First-principles data

The reaction Si-N + HF → Si-F + H-N of one molecule with one Si-N bond in amorphous SiOCN with 11% H (modelled as Si40O40N18C10H14) (lowest found in a search over such bonds) was studied in PBE0-D3(BJ) on r²SCAN+rVV10 geometries (remark: the same calculation in r2SCAN+rVV10 missed its lab check on reaction energies; the glass is a bond-switching model), where its E(product) − E(empty glass) − E(free molecule) equals -1.58 eV.

Within optB88-vdW//r²SCAN+rVV10, the reaction MoO2Cl2 → MoO2Cl2* (between the inhibitors) at a full inhibitor layer of pivalic acid (bound by tBuCOOH → C5H9O* + O* + ½ H2; 2.6 per nm²) on clean Mo(110) (1.54 nm² cell) (remark: not checked against measurements; the inhibitors move aside, over an unknown barrier) is found to have a reaction energy to the adsorbed products, relative to the separated reactants of -2.01 eV.

the reaction AlH3Cl* → AlH3* + Cl* on Al/Rh-terminated RhAl(110) was studied in r²SCAN+rVV10//rev-vdW-DF2 (remark: this method puts whole depositions too far uphill), where its ΔE_rxn (species adsorbed separately) equals 0.14 eV.

The reaction Ta-O + NH3 → Ta-NH2 + H-O of one molecule with one Ta-O bond in Ta2O5 with an amorphous structure (at one 2.04 Å bond picked for a low transition state, with the attacked Ta bonded to 6 O, and the leaving O to 2 Ta at an angle of 110° to the bond) was studied in r²SCAN on r²SCAN+rVV10 geometries (remark: the same calculation in r2SCAN+rVV10 missed its lab check on reaction energies; a learned potential made the glass; other bonds change too; the search is unsure in glasses with a metal; the attacked bond doesn't fully break), where its E(product) − E(empty glass) − E(free molecule) equals 0.27 eV.

Within HSE06-D3(BJ)//r²SCAN+rVV10, the reaction MoO2Cl* + H2 → MoHO2* + HCl on amorphous MoO3 with 4.1 OH per nm² (a model of molybdenum's native oxide), carrying the product of O-H* + MoO2Cl2 → O-MoO2Cl* + HCl (1.46 nm² cell) (remark: not checked against measurements; one patch of a glass that a learned potential made; the precursor's own reaction is doubtful) is found to have a reaction energy to the adsorbed products, relative to the separated reactants of 0.84 eV, an overall reaction energy, separated reactants to separated products of 1.14 eV, a reaction energy from the separated reactants to the separated products, with the surface annealed of 1.01 eV and an E_des of the gaseous product of 0.31 eV.

The reaction MoO2Cl2 → MoO2Cl2* (in which the surface's O-Si bond parts) at a full inhibitor layer of aniline (bound by aniline → C6H6N* + H*; 1.4 per nm²), less one molecule per cell, on dried a-SiO2 with strained, exposed Si sites and 1.4 free OH/nm² (1.45 nm² cell) was studied in HSE06-D3(BJ)//r²SCAN+rVV10 (remark: not checked against measurements; one patch of a glass that a learned potential made; the slab has a lower form), where its reaction energy to the adsorbed products, relative to the separated reactants equals -2.22 eV.

Within HSE06-D3(BJ)//r²SCAN+rVV10, the reaction InMe3 → InMe2* + Me* (InMe3 = trimethylindium) on non-crystalline HfO2 with 6.7 surface OH groups per square nanometer (1.19 nm² cell) (remark: not checked against measurements; one patch of a glass that a learned potential made) is found to have a reaction energy to the adsorbed products, relative to the separated reactants of -1.04 eV.

the reaction TiI2* + H* → TiI* + HI* on Al-terminated γ-TiAl(110) was studied in r²SCAN+rVV10//rev-vdW-DF2 (remark: this method puts whole depositions too far uphill; the energy of spin polarization is rev-vdW-DF2's; the slab's lower magnetic state isn't used), where its ΔE_rxn (species adsorbed separately) equals 2.61 eV.

Within HSE06-D3(BJ)//r²SCAN+rVV10, the ligand transfer F* + SiCl4 → Cl* + SiFCl3, which hands Cl to a top Al atom (originally bonded to 6 F; already with 2 Cl in place of as many F) on α-AlF3(01-12) at its sixfold site (1.92 nm² cell) (remark: not checked against measurements; other bonds change too; the ligand ends on another atom) is found to have an overall reaction energy, separated reactants to separated products of 0.49 eV.

Within RPBE//rev-vdW-DF2, the decomposition of adsorbed SiOC(CH3)(CHC(CH3)(O)) to adsorbed acetylacetonate and adsorbed atomic silicon on the (10-15) surface of ruthenium (acac: acetylacetonate) (remark: not checked against measurements) is found to have a ΔE_rxn (species adsorbed separately) of -0.47 eV.

the surface reaction SiO(ads) → O(ads) + Si(ads) on Si-terminated t-MoSi2(112), t = tetragonal was studied in optB88-vdW//rev-vdW-DF2 (remark: not checked against measurements; the surface itself rearranges), where its ΔE_rxn (species adsorbed separately) equals 0.05 eV.

Within RPBE//rev-vdW-DF2, AlH(N(CH3)3)* decomposition to AlH* and N(CH3)3* over Cu(111) (remark: this method puts whole depositions too far uphill) is found to have a ΔE_rxn (species adsorbed separately) of 0.56 eV.